First-principles data

- trigonal Nb3TaC2As2 (P3m1): DFT (r2SCAN) absorption of a small sphere in water (400 to 700 nm) 14 μm²/μm³, absorption of a small sphere in water (700 to 1350 nm) 4.8 μm²/μm³
- tetragonal IrFe2Cr (I4/mmm): DFT (r2SCAN) (remark: metallic, and in good metals electrons carry most of the heat) bulk over shear modulus 2.19, longitudinal sound speed 4.99 km/s, transverse sound speed 2.66 km/s, mean sound speed 2.97 km/s, Debye temperature 376 K, minimum lattice thermal conductivity 1.0 W/(m K)
- monoclinic SrBO3H (P21/c): DFT (r2SCAN) quadrupole coupling size (H) 0.147 MHz, highest NQR line (H) 0.115 MHz, field gradient Vzz (B) 2.60 ×10²¹ V/m², field gradient's asymmetry (B) 0.49, quadrupole coupling size (B) 2.55 MHz, highest NQR line (B) 1.33 MHz
- Rh2ZrGa (Fm-3m): DFT (r2SCAN) interband ε2 (0.5 eV) 8.5, interband ε2 (0.75 eV) 11, interband ε2 (1 eV) 20, interband ε2 (1.25 eV) 19, interband ε2 (1.5 eV) 14, interband ε2 (2 eV) 18